First-principles data

Formula; Symmetry; Functional; Result
Zr2HfSb2; P4/mbm; r2SCAN; "bare plasma frequency ω_pl 2.39 eV; RMS Fermi velocity 3.34 ×10⁵ m/s; electrical resistivity times electron MFP 31.9 ×10⁻¹⁶ Ω m²; ω_p,min 2.33 eV; highest plasma frequency ω_p in any direction 2.41 eV; resistivity scaling figure of merit ρλ for the best axis 30.0 ×10⁻¹⁶ Ω m²"
BiSnIn4; Pmma; r2SCAN; "bare plasma frequency ω_pl 6.31 eV; RMS Fermi velocity 10.1 ×10⁵ m/s; electrical resistivity times electron MFP 13.2 ×10⁻¹⁶ Ω m²; ω_p,min 5.25 eV; highest plasma frequency ω_p in any direction 7.02 eV; resistivity scaling figure of merit ρλ for the best axis 10.9 ×10⁻¹⁶ Ω m²"
Pd6Ge2As; P-62m; r2SCAN; "bare plasma frequency ω_pl 4.32 eV; RMS Fermi velocity 7.89 ×10⁵ m/s; electrical resistivity times electron MFP 21.5 ×10⁻¹⁶ Ω m²; ω_p,min 4.06 eV; highest plasma frequency ω_p in any direction 4.45 eV; resistivity scaling figure of merit ρλ for the best axis 19.7 ×10⁻¹⁶ Ω m²"
Au8Ga2Si; C2/m; r2SCAN; "bare plasma frequency ω_pl 5.31 eV; RMS Fermi velocity 8.35 ×10⁵ m/s; electrical resistivity times electron MFP 15.7 ×10⁻¹⁶ Ω m²; ω_p,min 5.09 eV; highest plasma frequency ω_p in any direction 5.55 eV; resistivity scaling figure of merit ρλ for the best axis 14.5 ×10⁻¹⁶ Ω m²"
Sn4AlNi15; P4/mmm; r2SCAN; "bare plasma frequency ω_pl 1.81 eV; RMS Fermi velocity 1.73 ×10⁵ m/s; electrical resistivity times electron MFP 31.2 ×10⁻¹⁶ Ω m²; ω_p,min 1.41 eV; highest plasma frequency ω_p in any direction 1.98 eV; resistivity scaling figure of merit ρλ for the best axis 25.6 ×10⁻¹⁶ Ω m²"
Pd2YGe2; I4/mmm; r2SCAN; "bare plasma frequency ω_pl 5.46 eV; RMS Fermi velocity 6.76 ×10⁵ m/s; electrical resistivity times electron MFP 11.6 ×10⁻¹⁶ Ω m²; ω_p,min 4.63 eV; highest plasma frequency ω_p in any direction 6.82 eV; resistivity scaling figure of merit ρλ for the best axis 7.85 ×10⁻¹⁶ Ω m²"
PdIrSrGe2; P4/nmm; r2SCAN; "bare plasma frequency ω_pl 4.20 eV; RMS Fermi velocity 4.98 ×10⁵ m/s; electrical resistivity times electron MFP 15.0 ×10⁻¹⁶ Ω m²; ω_p,min 2.94 eV; highest plasma frequency ω_p in any direction 4.71 eV; resistivity scaling figure of merit ρλ for the best axis 12.0 ×10⁻¹⁶ Ω m²"
W2Y4Si3C3; C2/c; r2SCAN; "bare plasma frequency ω_pl 2.20 eV; RMS Fermi velocity 2.86 ×10⁵ m/s; electrical resistivity times electron MFP 31.9 ×10⁻¹⁶ Ω m²; ω_p,min 1.94 eV; highest plasma frequency ω_p in any direction 2.37 eV; resistivity scaling figure of merit ρλ for the best axis 28.0 ×10⁻¹⁶ Ω m²"
trimanganese carbide (Mn3C); P6322; r2SCAN; "bare plasma frequency ω_pl 1.89 eV; RMS Fermi velocity 1.48 ×10⁵ m/s; electrical resistivity times electron MFP 22.1 ×10⁻¹⁶ Ω m²; ω_p,min 1.78 eV; highest plasma frequency ω_p in any direction 2.11 eV; resistivity scaling figure of merit ρλ for the best axis 18.0 ×10⁻¹⁶ Ω m²"
AgPdSb6; C2/m; r2SCAN+rVV10; "bare plasma frequency ω_pl 3.39 eV; RMS Fermi velocity 5.23 ×10⁵ m/s; electrical resistivity times electron MFP 23.9 ×10⁻¹⁶ Ω m²; ω_p,min 3.19 eV; highest plasma frequency ω_p in any direction 3.65 eV; resistivity scaling figure of merit ρλ for the best axis 20.7 ×10⁻¹⁶ Ω m²"
Mn8Zr3Sc; Cm; r2SCAN; "bare plasma frequency ω_pl 2.04 eV; RMS Fermi velocity 1.97 ×10⁵ m/s; electrical resistivity times electron MFP 24.9 ×10⁻¹⁶ Ω m²; ω_p,min 1.68 eV; highest plasma frequency ω_p in any direction 2.38 eV; resistivity scaling figure of merit ρλ for the best axis 19.0 ×10⁻¹⁶ Ω m²"
RhPtCu; P3m1; r2SCAN; "bare plasma frequency ω_pl 6.07 eV; RMS Fermi velocity 4.53 ×10⁵ m/s; electrical resistivity times electron MFP 7.18 ×10⁻¹⁶ Ω m²; ω_p,min 3.35 eV; highest plasma frequency ω_p in any direction 7.05 eV; resistivity scaling figure of merit ρλ for the best axis 5.44 ×10⁻¹⁶ Ω m²"
Rh6NbSc; Fm-3m; r2SCAN; "bare plasma frequency ω_pl 6.10 eV; RMS Fermi velocity 6.03 ×10⁵ m/s; electrical resistivity times electron MFP 8.43 ×10⁻¹⁶ Ω m²"
MoGa3; C2/m; r2SCAN; "bare plasma frequency ω_pl 0.51 eV; RMS Fermi velocity 2.46 ×10⁵ m/s; electrical resistivity times electron MFP 554 ×10⁻¹⁶ Ω m²; ω_p,min 0.42 eV; highest plasma frequency ω_p in any direction 0.62 eV; resistivity scaling figure of merit ρλ for the best axis 437 ×10⁻¹⁶ Ω m²"
SnMo5Ta6; Immm; r2SCAN; "bare plasma frequency ω_pl 3.62 eV; RMS Fermi velocity 3.84 ×10⁵ m/s; electrical resistivity times electron MFP 15.5 ×10⁻¹⁶ Ω m²; ω_p,min 3.48 eV; highest plasma frequency ω_p in any direction 3.80 eV; resistivity scaling figure of merit ρλ for the best axis 13.2 ×10⁻¹⁶ Ω m²"
Cu3Mg2Y2; C2/m; r2SCAN; "bare plasma frequency ω_pl 3.01 eV; RMS Fermi velocity 3.83 ×10⁵ m/s; electrical resistivity times electron MFP 22.5 ×10⁻¹⁶ Ω m²; ω_p,min 2.44 eV; highest plasma frequency ω_p in any direction 3.66 eV; resistivity scaling figure of merit ρλ for the best axis 16.2 ×10⁻¹⁶ Ω m²"